First-principles data

| formula | case | method | remark | electric displacement field at the center of the film [μC/cm2] |
|---|---|---|---|---|
| a shorted capacitor of tetragonal (P4mm) BaTiO3 (001) between SrO-ended SrVO3(001) electrodes | 17 cation planes thick, ending in TiO2, cubic perovskite SrVO3 strained to fit the film, abrupt single-domain model | r2SCAN+rVV10 | not checked against measurements; sensitive to spin; carriers spilled into the film in r2SCAN+rVV10, so barriers and fields reflect a pinned band edge, not the interface | 25.3 |
| a shorted capacitor of tetragonal (P4mm) PbTiO3 (001) between TiN(001) electrodes | 17 cation planes thick, ending in TiO2, rock-salt TiN strained to fit the film, abrupt single-domain model | r2SCAN+rVV10 | not checked against measurements; the electrode is strained by up to 8.1%; sensitive to the k-mesh; carriers spilled into the film in r2SCAN+rVV10, so barriers and fields reflect a pinned band edge, not the interface | 78.9 |